As measured, Ta2C (P-3m1) has a formation enthalpy of -202.92 kJ/mol (298 K). With LDA, we obtain for Ta2C (Fd-3m) (remark: doubtful: it includes the strain energy of another functional's geometry) a formation energy of -0.48 eV/atom.